When triclinic Ge$_7$Si$_{25}$ (space group P1) is calculated with HSE06 with spin–orbit coupling, the undoped Seebeck coefficient (600 K) is -1 μV/K and the undoped Seebeck coefficient (900 K) is 11 μV/K.

When Hf2Pd2GaSb (space group I-42d) is calculated with r²SCAN, the electronic permittivity is 18.0, the ionic permittivity is 3.95, the refractive index is 4.24, the birefringence is 0.014, the reflectance below the gap is 0.383 and the electronic polarisability is 24.5 Å³ per formula unit.

We ran r2SCAN with spin–orbit coupling on electrons as charge carriers in tetragonal ordered Mg$_{0.25}$Hg$_{0.5}$Cd$_{0.25}$S (space group I$\bar{4}$2m) and found that its Seebeck coefficient at 600 K (doping 1e+18 per cm³) is -344 μV/K, its Seebeck coefficient at 600 K (doping 1e+19 per cm³) is -163 μV/K and its Seebeck coefficient at 600 K (doping 1e+20 per cm³) is -53 μV/K.

When trigonal Eu$_2$H$_3$Cl (space group P$\bar{3}$m1) is calculated with PBEsol+U, the highest polar longitudinal frequency is 1101 cm-1.

When CaMn3(CO3)4 (space group R32) is calculated with r2SCAN+U (remark: has imaginary modes), the most imaginary phonon frequency is -56 cm-1, the highest phonon frequency is 1583 cm-1 and the highest longitudinal phonon frequency at gamma is 1577 cm-1.

When orthorhombic AgCuVO$_4$ (space group Pnma) (absolute temperature 300 K) is calculated with r²SCAN, the lattice thermal conductivity within one 100 nm grain (a) is 1.5 W/(m K), the lattice thermal conductivity within one 100 nm grain (b) is 1.7 W/(m K) and the lattice thermal conductivity within one 100 nm grain (c) is 1.3 W/(m K).

We ran r2SCAN+rVV10 on monoclinic ordered CaTe$_{0.5}$Se$_{0.25}$S$_{0.25}$ (space group P2/m) and found that its mean phonon frequency (Ca) is 171 cm-1, its mean phonon frequency (Te) is 100 cm-1, its mean phonon frequency (Se) is 126 cm-1 and its mean phonon frequency (S) is 187 cm-1.

We ran r2SCAN+U on MnHfSnO6 (space group P42nm) (at 300 K) and found that its median free path (heat carriers) is 76 nm, its median speed (heat carriers) is 3.2 km/s and its median lifetime (heat carriers) is 24 ps.